DFT results

Within ωB97M-V (PySCF, basis: jun-cc-pV(Q+d)Z), the reaction HF + H₃Si–OSiH₃ → products is found to have an E(products) − E(reactants) of -0.204 eV.